r2SCAN gives Sr3BN3 (P4/mmm) a mass per unit volume of 4.27 g cm⁻³, an E_hull (compound itself excluded from the hull) of -38 meV atom⁻¹ and a cohesive energy per atom of 4.82 eV atom⁻¹.
r²SCAN+rVV10 gives HfTa (Cmme) a mass per unit volume of 15.10 g cm⁻³, an E_hull (compound itself excluded from the hull) of 149 meV atom⁻¹, a cohesive energy per atom of 7.37 eV atom⁻¹ and a N(EF) of 1.47 per eV per atom.
r²SCAN+rVV10 predicts that CsCu2NbTe4 (Pma2) has a mass per unit volume of 5.06 g cm⁻³, an E_hull (compound itself excluded from the hull) of 39 meV atom⁻¹ and a cohesive energy per atom of 3.78 eV atom⁻¹.
PBE predicts that fluorite-type NbH2 (Fm-3m) has a mass per unit volume of 6.65 g cm⁻³, an E_hull (compound itself excluded from the hull) of -133 meV atom⁻¹, a cohesive energy per atom of 4.09 eV atom⁻¹ and a N(EF) of 0.33 per eV per atom. Experiment gives it a cohesive energy of 4.13 eV per atom.